DFT results

At the HSE06 level, GdAu₂(SO₄)₄ [No. 12] shows a calculated band gap of 2.0 eV.
According to r2SCAN+rVV10 shifted to the HSE06 gap, Ra3PbSe4 [Cmmm] has an onset of direct absorption at 1 per μm of 2.89 eV, a calculated onset above band gap of 0.09 eV, an onset of direct absorption at 10 per μm of 3.20 eV, a direct absorption at 589 nm of 0.00 per μm and an efficiency of an ideal solar cell 0.5 μm thick by direct absorption of 5.7 %.
According to r2SCAN+rVV10, Dy₅C₂Br₉ [No. 14] has an electrons per atom (filled shells, Dy 5d) of 1.9, an electrons per atom (filled shells, C 2p) of 3.2, an electrons per atom (filled shells, Br 4p) of 5.3 and a band centre from the valence band top (filled shells, Br 4p) of -3.70 eV.
At the r²SCAN level, CsCr₅Se₈ [No. 12] shows a bulk modulus of 52 GPa.
According to r2SCAN+rVV10, TlAgScCl6 [C2] has a quadrupole coupling size (Sc) of 7.85 MHz and a highest NQR line (Sc) of 1.63 MHz.
At the r²SCAN level, Ba2AuIn4Ge3 [P-4m2] shows an interband ε2 (3 eV) of 15 and an interband ε2 (5 eV) of 5.7.
At the r²SCAN level, Pd7Au2 [P-31m] shows a shear modulus of 49.9 GPa, a Young's modulus of 137 GPa, a Poisson ratio of 0.37, a density of 13.5 g/cm³, a hydrostatic bulk modulus of 177 GPa and a universal anisotropy index of 1.1.
According to r2SCAN+U+rVV10, NiCo₅O₁₂ [No. 2] has an electron mass within layers of 2.9 m_e, an electron density of states mass of 5.7 m_e, an effective density of conduction states at 300 K of 3.4e+20 per cm³, a distance to the next conduction band of its spin of 0.02 eV, a hole mass of 2.3 m_e and a hole mass within layers of 2.8 m_e.
At the r²SCAN level, FeNi₃Ge [No. 15] shows a mean Bader charge (Fe) of 0.50 e, a mean Bader charge (Ni) of -0.17 e and a mean Bader charge (Ge) of 0.00 e.
According to r2SCAN+rVV10, K₂LiEuCl₆ [No. 225] has a band centre from the valence band top (filled shells, Cl 3p) of -1.37 eV.
At the r²SCAN level, ZrTiFe₄ [No. 216] (remark: metallic, and in good metals electrons carry most of the heat) shows a bulk over shear modulus of 1.65, a longitudinal sound speed of 6.00 km/s, a transverse sound speed of 3.47 km/s, a mean sound speed of 3.85 km/s, a Debye temperature of 475 K and a minimum lattice thermal conductivity of 1.2 W/(m K).
According to r²SCAN, NiAu14Sn [Amm2] has a volume of 17 Å³ per atom.
At the r²SCAN level, VMn3Rh4 [Pmmm] shows an energy of formation of -0.5 eV per atom.
According to r2SCAN+U+rVV10, Mn₃In₄Cl₁₀ [No. 139] has a hole mass (in the ab plane) of 1.9 m_e.
At the r2SCAN+rVV10 level, C8H2O4F4·2H2O [P21/c] shows an energy of formation of -0.9 eV per atom.
At the r²SCAN level, V5Mo4Fe [P4/mmm] shows a plasma frequency of 5.13 eV, a rms Fermi velocity of 5.05 ×10⁵ m/s, a resistivity times mean free path of 10.3 ×10⁻¹⁶ Ω m², a lowest plasma frequency of 3.02 eV, a highest plasma frequency of 5.91 eV and a resistivity times mean free path along best axis of 7.84 ×10⁻¹⁶ Ω m².
According to r²SCAN, Y₄Ni₂Ru [No. 12] has a resistivity times mean free path along worst axis of 25.5 ×10⁻¹⁶ Ω m².
According to r²SCAN, Ca₂SnSbO₆ [No. 11] has a density of 5.39 g/cm³.
According to r²SCAN, strontium orthotellurate (Sr₃TeO₆) [No. 148] has a bulk over shear modulus of 2.56, a longitudinal sound speed of 5.47 km/s, a transverse sound speed of 2.77 km/s, a mean sound speed of 3.11 km/s, a Debye temperature of 375 K and a minimum lattice thermal conductivity of 1.0 W/(m K).
At the r²SCAN level, Sc₂MgZn₃ [No. 164] shows an interband ε2 (3 eV) of 14 and an interband ε2 (5 eV) of 8.5.
According to r²SCAN, AlNpO₃ [No. 167] has a hole mass (in the ab plane) of 7.8 m_e.
At the r²SCAN level, SrAu₃Si [No. 129] shows a states at the Fermi level per eV per atom of its element (Sr 4d) of 0.60, a states at the Fermi level per eV per atom of its element (Au 5d) of 0.067 and a states at the Fermi level per eV per atom of its element (Si 3p) of 0.32.
According to r²SCAN, CaPd₂As₂ [No. 139] has an interband ε2 (0.5 eV) of 32, an interband ε2 (0.75 eV) of 20, an interband ε2 (1 eV) of 14, an interband ε2 (1.25 eV) of 11, an interband ε2 (1.5 eV) of 11 and an interband ε2 (2 eV) of 13.
According to r²SCAN, Ti₂Zn₃ [No. 83] has a nearest neighbours (Ti–Zn) of 2.75 Å.
At the r²SCAN level, Y₂GeS [No. 141] shows an energy of formation of -1.7 eV per atom.
According to r²SCAN, La₂Pd₅P₂ [No. 123] has an electrons per atom (filled shells, La 5d) of 2.1, a band centre from the Fermi level (filled shells, La 5d) of -3.43 eV, an electrons per atom (filled shells, La 4f) of 0.2, a band centre from the Fermi level (filled shells, La 4f) of -3.04 eV, an electrons per atom (filled shells, Pd 4d) of 9.2 and a band centre from the Fermi level (filled shells, Pd 4d) of -3.65 eV.
According to r²SCAN, Ca₅In [No. 123] has a states at the Fermi level of 0.72 per eV per atom.
At the r²SCAN level, Sc₄NiAg₃ [No. 123] shows a colour CIELAB (L*) of 66, a colour CIELAB (a*) of 6, a colour CIELAB (b*) of 0.00 and a colour CIELAB (C*) of 6.
At the r²SCAN level, La₂MgRh₄Si₃ [No. 115] shows a states at the Fermi level of 0.71 per eV per atom.
According to r²SCAN, Mg₅Pd₂ZnIn₂ [No. 127] has a mean Bader charge (Mg) of 1.44 e, a mean Bader charge (Pd) of -2.22 e, a mean Bader charge (Zn) of -1.71 e and a mean Bader charge (In) of -0.52 e.
At the r2SCAN+rVV10 shifted to the HSE06 gap level, Cs₂PdTeS [No. 44] shows a calculated onset above band gap of 0.65 eV, an onset of direct absorption at 10 per μm of 2.63 eV, a direct absorption at 589 nm of 0.00 per μm and an efficiency of an ideal solar cell 0.5 μm thick by direct absorption of 8.9 %.
According to r²SCAN, Mg3PdGa12 [P4/mmm] has a reflectance (450 nm) of 83 %, a reflectance (550 nm) of 84 %, a reflectance (633 nm) of 86 % and a reflectance (650 nm) of 87 %.